Computed values

orthorhombic Ta3N5 [Cmcm], Ca_Ta center, substitutional on Wyckoff letter c (multiplicity 4), nitrogen coordination number 6, mean neighbour distance 2.08 Å; r2SCAN (remark: this charge state isn't settled); Ca–N nearest-neighbour bond length for charge +1 2.32 Å; off-centre displacement of the Ca atom at charge +1 0.31 Å; Ca–N nearest-neighbour bond length for charge 0 2.30 Å; off-centre displacement of the Ca atom at charge 0 0.27 Å